With LAK with a full core hole on r2SCAN geometries, we obtain for an O atom (neighbours Ga at 1.86 Å (which has 5 O), Zn at 1.97 Å (4 O), Zn at 2.14 Å (5 O), In at 2.20 Å (5 O)) in amorphous InGaZnO4 (defect-free, quenched sample 6, 1 eV broadening, energy scale calibrated to ZnO's measured peak) (remark: not checked against measurements; a learned potential made the glass) an O K-edge absorption intensity at the top of peak 1 of 3 (as a cross section) of 1.01 Mb, a cross section at the 2nd of 3 maxima in the O K-edge NEXAFS of 0.98 Mb and an O K-edge XANES intensity at the top of peak 3 of 3 (as a cross section) of 0.63 Mb.